With rVV10, we obtain for a sheet of SrI2 (space group R-3m) (1 layer) an electron effective mass of 0.59 m₀.
Calculations on ordered Mg0.5Hg0.5I (space group R-3m, no. 166) with r²SCAN yield an electron effective mass of 0.43 m₀.
With mBEEF, we obtain for Pb2Sn2MgCdSe6 (space group C2) an electron effective mass of 0.28 m₀.
With r²SCAN, we obtain for ordered PbS0.25Te0.75 (space group P-1, no. 2) (remark: doubtful) an electron effective mass of 0.15 m₀.
With rVV10, we obtain for Sb2SSeI2 (space group Pm) an electron effective mass of 0.22 m₀.
With mBEEF, we obtain for Sc6AlN7 (space group C2/m, no. 12) (remark: doubtful) an electron effective mass of 0.30 m₀.
Calculations on an atomically thin sheet of SrPb2O2Cl2 (space group C2/m, no. 12) (3 monolayers) with DFT-LDA yield an electron effective mass of 0.53 m₀.
With r2SCAN+D3(BJ), we obtain for Hf2PtSe4Te2 (space group Cm, no. 8) (remark: doubtful) an electron effective mass of 1.56 m₀.
Calculations on SrZnO2 (strontium zinc oxide) (space group P3121, no. 152) with GGA-PBEsol yield an electron effective mass of 0.36 m₀.
Calculations on KLi2AcBi2 (space group P-3m1) with r²SCAN yield an electron effective mass of 0.61 m₀.
With r2SCAN+D3(BJ), we obtain for an atomically thin sheet of C3NH5Br (space group P-1, no. 2) (2 monolayers) (remark: doubtful) an electron effective mass of 2.79 m₀.
With r²SCAN, we obtain for NbCoGe (space group F-43m, no. 216) an electron effective mass of 0.46 m₀.
With HLE16, we obtain for RaMg2S3 (space group Immm, no. 71) an electron effective mass of 0.55 m₀.
Calculations on Zr3S5Te (space group P31m) with GLLB-SC yield an electron effective mass of 0.68 m₀.
Calculations on ordered Ba0.5Ca0.5As (space group P-62m, no. 189) with r²SCAN (remark: doubtful: the gap is so narrow that the bands may be inverted) yield an electron effective mass of 0.27 m₀.
Calculations on TiP2O6F2 (space group P-3m1) with HISS yield an electron effective mass of 1.46 m₀.